Computed values

r2SCAN run on La2Ru (P42/mnm) finished: average Bader volume per La atom = 30.5 Å3, average Bader volume per Ru atom = 35.2 Å3
r²SCAN+rVV10 run on La₈P₃Te₃S (R3̄m) finished: average Bader volume per La atom = 27.1 Å3, average Bader volume per P atom = 33.0 Å3, average Bader volume per Te atom = 42.7 Å3, average Bader volume per S atom = 29.7 Å3
r2SCAN run on Au2PdAl (Fmmm) finished: average Bader volume per Au atom = 20.2 Å3, average Bader volume per Pd atom = 17.3 Å3, average Bader volume per Al atom = 6.4 Å3
r²SCAN+rVV10 run on Cs2WSe4 (Pnma) finished: average Bader volume per Cs atom = 38.1 Å3, average Bader volume per W atom = 17.3 Å3, average Bader volume per Se atom = 39.8 Å3
r²SCAN+rVV10 run on C₁₆H₁₆N₂S₂ (P1̄) finished: average Bader volume per C atom = 10.3 Å3, average Bader volume per H atom = 6.1 Å3, average Bader volume per N atom = 13.1 Å3, average Bader volume per S atom = 31.2 Å3
r²SCAN+rVV10 run on Ba₂CaPd₄Sb₃ (P4̄m2) finished: average Bader volume per Ba atom = 26.5 Å3, average Bader volume per Ca atom = 14.0 Å3, average Bader volume per Pd atom = 23.9 Å3, average Bader volume per Sb atom = 27.7 Å3
r2SCAN run on YbNi2P2 (I4/mmm) finished: average Bader volume per Yb atom = 13.9 Å3, average Bader volume per Ni atom = 11.3 Å3, average Bader volume per P atom = 16.0 Å3
r2SCAN run on NaGeTaO₅ (C2/c) finished: average Bader volume per Na atom = 8.8 Å3, average Bader volume per Ge atom = 7.8 Å3, average Bader volume per Ta atom = 8.9 Å3, average Bader volume per O atom = 15.4 Å3
r²SCAN+U run on CsSrCrO₄ (P2₁/m) finished: average Bader volume per Cs atom = 36.8 Å3, average Bader volume per Sr atom = 17.4 Å3, average Bader volume per Cr atom = 7.6 Å3, average Bader volume per O atom = 18.0 Å3
r2SCAN run on CuMg₃₀AlO₃₂ (P4/mmm) finished: average Bader volume per Cu atom = 10.8 Å3, average Bader volume per Mg atom = 4.5 Å3, average Bader volume per Al atom = 3.3 Å3, average Bader volume per O atom = 14.0 Å3
r2SCAN run on La2Zn3Si (Fmmm) finished: average Bader volume per La atom = 23.7 Å3, average Bader volume per Zn atom = 20.9 Å3, average Bader volume per Si atom = 26.4 Å3
r2SCAN run on NbO₂ (I4₁/amd) finished: average Bader volume per Nb atom = 10.0 Å3, average Bader volume per O atom = 12.7 Å3
r2SCAN run on CaCoN (P4₂/mmc) finished: average Bader volume per Ca atom = 12.6 Å3, average Bader volume per Co atom = 18.0 Å3, average Bader volume per N atom = 14.0 Å3
r²SCAN+rVV10 run on NaAuSnTe₂ (P2/c) finished: average Bader volume per Na atom = 10.5 Å3, average Bader volume per Au atom = 27.9 Å3, average Bader volume per Sn atom = 25.0 Å3, average Bader volume per Te atom = 43.8 Å3
r2SCAN run on CaAu₂Zn₃ (P6/mmm) finished: average Bader volume per Ca atom = 14.1 Å3, average Bader volume per Au atom = 23.3 Å3, average Bader volume per Zn atom = 16.4 Å3
r2SCAN run on MgNi₂Ir (Cmmm) finished: average Bader volume per Mg atom = 5.0 Å3, average Bader volume per Ni atom = 13.6 Å3, average Bader volume per Ir atom = 18.4 Å3